DFT results

According to r2SCAN+rVV10, wurtzite ZnO with Sr on 16.7% of the cation sites (stress-free, one quasi-random Zn40Sr8O48 cell) has a mean Born effective charge of Zn (perpendicular to c) of 2.06 e, a mean Born effective charge of Zn (along c) of 2.08 e, a mean Born effective charge of Sr (perpendicular to c) of 2.39 e, a mean Born effective charge of Sr (along c) of 2.47 e, a mean Born effective charge of O (perpendicular to c) of -2.12 e and a mean Born effective charge of O (along c) of -2.15 e. According to r2SCAN+rVV10, Li and B co-doped wurtzite ZnO (8.33% and 8.33% of cation sites, respectively) (relaxed lattice parameters and positions (zero stress), one Zn40Li4B4O48 SQS, no configurational averaging) has a mean Born effective charge of Zn (perpendicular to c) of 2.05 e, a mean Born effective charge of Zn (along c) of 2.12 e, a mean Born effective charge of Li (perpendicular to c) of 1.02 e, a mean Born effective charge of Li (along c) of 1.06 e, a mean Born effective charge of B (perpendicular to c) of 2.18 e and a mean Born effective charge of B (along c) of 2.69 e. At the r2SCAN+rVV10 level, wurtzite Al0.75Sc0.25N with Zn on 4.17% of the cation sites and Hf on 4.17% of the cation sites (stress-free, one quasi-random Al32Sc12Hf2Zn2N48 cell) shows a mean Born effective charge of Zn (perpendicular to c) of 1.82 e, a mean Born effective charge of Zn (along c) of 1.87 e, a mean Born effective charge of N (perpendicular to c) of -2.73 e and a mean Born effective charge of N (along c) of -2.91 e. At the r2SCAN+rVV10 level, wurtzite-structure ZnO with 16.7% of its cation sites occupied by Mg ((0001)-oriented film at -3% biaxial strain, single Zn40Mg8O48 special quasirandom structure) shows a mean Born effective charge of Zn (perpendicular to c) of 2.00 e, a mean Born effective charge of Zn (along c) of 2.14 e, a mean Born effective charge of Mg (perpendicular to c) of 1.91 e, a mean Born effective charge of Mg (along c) of 1.94 e, a mean Born effective charge of O (perpendicular to c) of -1.99 e and a mean Born effective charge of O (along c) of -2.10 e. At the r2SCAN+rVV10 level, Li and In co-doped wurtzite ZnO (4.17% and 4.17% of cation sites, respectively) (relaxed lattice parameters and positions (zero stress), one Zn44Li2In2O48 SQS, no configurational averaging) shows a mean Born effective charge of Zn (perpendicular to c) of 2.09 e, a mean Born effective charge of Zn (along c) of 2.13 e, a mean Born effective charge of Li (perpendicular to c) of 1.04 e, a mean Born effective charge of Li (along c) of 1.07 e, a mean Born effective charge of In (perpendicular to c) of 2.90 e and a mean Born effective charge of In (along c) of 3.01 e. According to r2SCAN+rVV10, wurtzite ZnO with Mg on 33.3% of the cation sites (stress-free, one quasi-random Zn32Mg16O48 cell) has a mean Born effective charge of Zn (perpendicular to c) of 2.01 e, a mean Born effective charge of Zn (along c) of 2.06 e, a mean Born effective charge of Mg (perpendicular to c) of 1.89 e, a mean Born effective charge of Mg (along c) of 1.97 e, a mean Born effective charge of O (perpendicular to c) of -1.97 e and a mean Born effective charge of O (along c) of -2.03 e. At the r2SCAN+rVV10 level, wurtzite-type ZnO ((0001) epitaxial film, in-plane biaxial strain +3%) shows a mean Born effective charge of Zn (perpendicular to c) of 2.13 e, a mean Born effective charge of Zn (along c) of 2.13 e, a mean Born effective charge of O (perpendicular to c) of -2.13 e and a mean Born effective charge of O (along c) of -2.13 e. According to r2SCAN+rVV10, wurtzite-structure ZnO with 25% of its cation sites occupied by Cd ((0001)-oriented film at -2% biaxial strain, single Zn36Cd12O48 special quasirandom structure) has a mean Born effective charge of Zn (perpendicular to c) of 2.11 e, a mean Born effective charge of Zn (along c) of 2.21 e, a mean Born effective charge of Cd (perpendicular to c) of 2.20 e, a mean Born effective charge of Cd (along c) of 2.32 e, a mean Born effective charge of O (perpendicular to c) of -2.13 e and a mean Born effective charge of O (along c) of -2.24 e. At the r2SCAN+rVV10 level, Zn-substituted polar orthorhombic Hf0.5Zr0.5O2 with Zn on 3.12% of cation sites and 1.56% of the O sites vacant to compensate it ((001)-oriented film at -2% biaxial strain, single Zr16Hf15ZnO63 special quasirandom structure) shows a mean Born effective charge of Zn of 2.42 e, a mean Born effective charge of Hf of 5.23 e, a mean Born effective charge of Zr of 5.32 e and a mean Born effective charge of O of -2.63 e. At the r2SCAN+rVV10 level, wurtzite Zn0.67Mg0.33O with tin substituted on 4.17% of cation sites and a compensating cation-vacancy concentration of 4.17% of cation sites (relaxed lattice parameters and positions (zero stress), one Zn28Mg16Sn2O48 SQS, no configurational averaging) shows a mean Born effective charge of Zn (perpendicular to c) of 2.02 e, a mean Born effective charge of Zn (along c) of 2.06 e, a mean Born effective charge of Mg (perpendicular to c) of 1.88 e, a mean Born effective charge of Mg (along c) of 2.04 e, a mean Born effective charge of Sn (perpendicular to c) of 3.31 e and a mean Born effective charge of Sn (along c) of 3.88 e. At the r2SCAN+rVV10 level, wurtzite-structure ZnO with 8.33% of its cation sites occupied by Be ((0001)-oriented film at 0% biaxial strain, single Zn44Be4O48 special quasirandom structure) shows a mean Born effective charge of Zn (perpendicular to c) of 2.07 e, a mean Born effective charge of Zn (along c) of 2.12 e, a mean Born effective charge of Be (perpendicular to c) of 1.96 e, a mean Born effective charge of Be (along c) of 1.99 e, a mean Born effective charge of O (perpendicular to c) of -2.06 e and a mean Born effective charge of O (along c) of -2.11 e. At the r2SCAN+rVV10 level, Zn-substituted polar orthorhombic ZrO2 with Zn on 3.12% of cation sites and 1.56% of the O sites vacant to compensate it ((111)-oriented film at +2% biaxial strain, single Zr31ZnO63 special quasirandom structure) shows a mean Born effective charge of Zn of 2.41 e, a mean Born effective charge of Zr of 5.34 e and a mean Born effective charge of O of -2.67 e. According to r2SCAN+rVV10, wurtzite Zn0.67Mg0.33O with germanium substituted on 2.08% of cation sites and a compensating cation-vacancy concentration of 2.08% of cation sites (relaxed lattice parameters and positions (zero stress), one Zn30Mg16GeO48 SQS, no configurational averaging) has a mean Born effective charge of Zn (perpendicular to c) of 2.01 e, a mean Born effective charge of Zn (along c) of 2.05 e, a mean Born effective charge of Mg (perpendicular to c) of 1.89 e, a mean Born effective charge of Mg (along c) of 1.97 e, a mean Born effective charge of Ge (perpendicular to c) of 3.21 e and a mean Born effective charge of Ge (along c) of 3.28 e. According to r2SCAN+rVV10, wurtzite Zn0.67Mg0.33O with aluminum substituted on 4.17% of cation sites and a compensating cation-vacancy concentration of 2.08% of cation sites (relaxed lattice parameters and positions (zero stress), one Zn29Mg16Al2O48 SQS, no configurational averaging) has a mean Born effective charge of Zn (perpendicular to c) of 2.00 e, a mean Born effective charge of Zn (along c) of 2.05 e, a mean Born effective charge of Mg (perpendicular to c) of 1.89 e, a mean Born effective charge of Mg (along c) of 1.96 e, a mean Born effective charge of Al (perpendicular to c) of 2.63 e and a mean Born effective charge of Al (along c) of 2.64 e. At the r2SCAN+rVV10 level, wurtzite-structure ZnO with 4.17% of its cation sites occupied by Be (relaxed lattice parameters and positions (zero stress), one Zn46Be2O48 SQS, no configurational averaging) shows a mean Born effective charge of Zn (perpendicular to c) of 2.08 e, a mean Born effective charge of Zn (along c) of 2.13 e, a mean Born effective charge of Be (perpendicular to c) of 1.97 e, a mean Born effective charge of Be (along c) of 1.99 e, a mean Born effective charge of O (perpendicular to c) of -2.07 e and a mean Born effective charge of O (along c) of -2.13 e. At the r2SCAN+rVV10 level, wurtzite ZnO with Se on 8.33% of the anion sites (stress-free, Zn48O44Se4 cell) shows a mean Born effective charge of Zn (perpendicular to c) of 2.10 e, a mean Born effective charge of Zn (along c) of 2.20 e, a mean Born effective charge of O (perpendicular to c) of -2.17 e, a mean Born effective charge of O (along c) of -2.23 e, a mean Born effective charge of Se (perpendicular to c) of -1.34 e and a mean Born effective charge of Se (along c) of -1.87 e. At the r2SCAN+rVV10 level, wurtzite ZnO with uncompensated vacancies on 4.17% of the O sites (stress-free, Zn48O46 cell) shows a mean Born effective charge of Zn (perpendicular to c) of 2.05 e, a mean Born effective charge of Zn (along c) of 2.10 e, a mean Born effective charge of O (perpendicular to c) of -2.14 e and a mean Born effective charge of O (along c) of -2.19 e.